According to r2SCAN+rVV10, (001)-oriented polar orthorhombic Hf₀.₅Zr₀.₅O₂ (space group Pca2_1) between short-circuited titanium-terminated TiN(111) electrodes (8 cation layers, ordered alloy, rock-salt TiN strained to match the film, abrupt interfaces, single domain, polarization referenced to cubic fluorite) (remark: not checked against measurements; the film became distorted at an interface) has an out-of-plane zero-field polarization of the structure at the film center, relative to cubic fluorite of 49.5 μC/cm2, an electric displacement at the centre of the film of 48.6 μC/cm2, a mid-film strain along the film normal, referenced to bulk with identical in-plane lattice constants of 0.2 % and an average out-of-plane polar off-centering of cations relative to anions in the bulk of 0.29 angstrom.

According to r2SCAN+rVV10, a shorted capacitor of polar (Pca21) HfO2 (001) between TaN(001) electrodes (8 cation planes thick, rock-salt TaN strained to fit the film, abrupt single-domain model, polarization counted from cubic fluorite) (remark: not checked against measurements; the electrode is strained by up to 6.4%; an electrode reconstructed) has an out-of-plane zero-field polarization of the structure at the film center, relative to cubic fluorite of 47.9 μC/cm2, an electric displacement at the centre of the film of 46.1 μC/cm2 and a mid-film strain along the film normal, referenced to bulk with identical in-plane lattice constants of 0.2 %.

According to r2SCAN+rVV10, a shorted capacitor of polar (Pca21) Hf0.5Zr0.5O2 (111) between Ru(0001) electrodes (6 cation planes thick, ordered alloy, hcp Ru strained to fit the film, abrupt single-domain model, polarization counted from cubic fluorite, with 1/2 F added for each outermost cation at its top interface, polarized toward the top interface) (remark: not checked against measurements) has an out-of-plane zero-field polarization of the structure at the film center, relative to cubic fluorite of 37.0 μC/cm2, an electric displacement at the centre of the film of 37.8 μC/cm2, a mid-film strain along the film normal, referenced to bulk with identical in-plane lattice constants of -0.3 % and an average out-of-plane polar off-centering of cations relative to anions in the bulk of 0.17 angstrom.

At the r2SCAN+rVV10 level, a wurtzite-type AlN(0001) capacitor with N-terminated NbN(111) electrodes at zero bias (t_FE = 8 cation layers, NbN (rock salt) strained to the FE, abrupt interfaces, single domain) (remark: not checked against measurements; an electrode reconstructed) shows a normal component of the zero-field polarization for the geometry of the film's central layers, measured from the centrosymmetric layered hexagonal structure of 132.3 μC/cm2, an electric displacement at the centre of the film of 129.8 μC/cm2 and a mid-film strain along the film normal, referenced to bulk with identical in-plane lattice constants of -0.2 %.

At the r2SCAN+rVV10 level, (0001)-oriented wurtzite-type Al₀.₆₇Sc₀.₃₃N between Ru(0001) electrodes at zero bias (6 cation layers thick, ordered alloy with zigzag minority-cation chains, hcp Ru strained to match the film, single domain, abrupt interfaces) (remark: not checked against measurements; the film is so thin that its interfaces distort its middle) shows a normal component of the zero-field polarization for the geometry of the film's central layers, measured from the centrosymmetric layered hexagonal structure of 108.3 μC/cm2, an electric displacement at the centre of the film of 110.3 μC/cm2 and a mid-film strain along the film normal, referenced to bulk with identical in-plane lattice constants of 0.3 %.

According to r2SCAN+rVV10, a ferroelectric o-phase (Pca21) HfO₂ (001) layer between two grounded Ir (111) contacts (t_FE = 8 cation layers, Ir (fcc) strained to the FE, abrupt interfaces, single domain, P referenced to Fm-3m fluorite) (remark: not checked against measurements; the electrode is strained by up to 6.4%) has an out-of-plane zero-field polarization of the structure at the film center, relative to cubic fluorite of 56.8 μC/cm2, an electric displacement at the centre of the film of 56.9 μC/cm2 and a mid-film strain along the film normal, referenced to bulk with identical in-plane lattice constants of -0.2 %.

At the r2SCAN+rVV10 level, a shorted capacitor of polar (Pca21) HfO2 (001) between Mo(110) electrodes (8 cation planes thick, bcc Mo strained to fit the film, abrupt single-domain model, polarization counted from cubic fluorite) (remark: not checked against measurements) shows an out-of-plane zero-field polarization of the structure at the film center, relative to cubic fluorite of 57.8 μC/cm2, an electric displacement at the centre of the film of 58.4 μC/cm2, a mid-film strain along the film normal, referenced to bulk with identical in-plane lattice constants of -0.2 % and an average out-of-plane polar off-centering of cations relative to anions in the bulk of 0.29 angstrom.

According to r2SCAN+rVV10, a wurtzite-type Al₀.₇₅Sc₀.₂₅N(0001) capacitor with Zr-terminated ZrN(111) electrodes at zero bias (single-domain film of 8 cation layers, zigzag-chain ordering of the minority cation, abrupt interfaces, rocksalt ZrN coherently strained to the film) (remark: not checked against measurements; a band edge is near the Fermi level in r2SCAN+rVV10, so carriers may spill into the film) has a normal component of the zero-field polarization for the geometry of the film's central layers, measured from the centrosymmetric layered hexagonal structure of 121.7 μC/cm2 and an electric displacement at the centre of the film of 125.0 μC/cm2.

At the r2SCAN+rVV10 level, a shorted capacitor of wurtzite ZnO (0001) between N-ended TaN(111) electrodes (8 cation planes thick, rock-salt TaN strained to fit the film, abrupt single-domain model) (remark: not checked against measurements; an electrode reconstructed; carriers spilled into the film in r2SCAN+rVV10, so barriers and fields reflect a pinned band edge, not the interface) shows a normal component of the zero-field polarization for the geometry of the film's central layers, measured from the centrosymmetric layered hexagonal structure of 86.8 μC/cm2.

According to r2SCAN+rVV10, (001)-oriented polar orthorhombic Hf₀.₅Zr₀.₅O₂ (space group Pca2_1) between short-circuited oxygen-terminated IrO₂(100) electrodes (8 cation planes thick, ordered alloy, rutile IrO2 strained to fit the film, abrupt single-domain model, polarization counted from cubic fluorite) (remark: not checked against measurements; the film became distorted at an interface) has an out-of-plane zero-field polarization of the structure at the film center, relative to cubic fluorite of 31.7 μC/cm2, an electric displacement at the centre of the film of 27.1 μC/cm2, a mid-film strain along the film normal, referenced to bulk with identical in-plane lattice constants of 0.6 % and an average out-of-plane polar off-centering of cations relative to anions in the bulk of 0.29 angstrom.

According to r2SCAN+rVV10, a shorted capacitor of wurtzite Al0.67Sc0.33N (0001) between N-ended VN(111) electrodes (8 cation planes thick, ordered alloy with zigzag chains of the rarer cation, rock-salt VN strained to fit the film, abrupt single-domain model) (remark: not checked against measurements; an electrode reconstructed) has a normal component of the zero-field polarization for the geometry of the film's central layers, measured from the centrosymmetric layered hexagonal structure of 104.6 μC/cm2 and a mid-film strain along the film normal, referenced to bulk with identical in-plane lattice constants of 0.0 %.

At the r2SCAN+rVV10 level, a short-circuited metal-insulator-metal stack (metal: Pt(111), insulator: wurtzite Al₀.₆₇Sc₀.₃₃N(0001)) (8 cation planes thick, ordered alloy with zigzag chains of the rarer cation, fcc Pt strained to fit the film, single domain, with 1 N added for each outermost cation at its top interface, polarized away from the top interface) (remark: not checked against measurements; an interface reacted) shows a normal component of the zero-field polarization for the geometry of the film's central layers, measured from the centrosymmetric layered hexagonal structure of 105.7 μC/cm2, an electric displacement at the centre of the film of 105.3 μC/cm2 and a mid-film strain along the film normal, referenced to bulk with identical in-plane lattice constants of -0.1 %.